Simulation summary

gas-phase dissociative ionization e⁻ + Ru(CO)(CNMe) → Ru(CNMe) + CO⁺ + 2 e⁻, CNMe: methyl isocyanide
functional: B2GP-PLYP-D3(BJ)//ωB97X-D3(BJ)
remark: not checked against measurements; a ground state's spin is unsure
thermochemical reaction threshold ΔE(0 K): 16.37 eV